Calculated properties

PaVO₅ (C2/c), (110) surface plane
functional: r2SCAN
ionization potential: 8.70 eV

Ge₂TeSe (R3m), temperature: 900, bands: hse06, carriers: electrons, doping: 19
functional: strained cells' levels (r2SCAN, without spin-orbit coupling)
deformation potential constant E_1 for electrons: 3.0 eV

ScAsO₃ (R3m), (101̄1) surface plane
functional: r2SCAN
surface energy σ: 0.81 J m-2

HfNiGa (P-62m), (20-21) surface, no spin
functional: r2SCAN
surface energy σ: 2.14 J m-2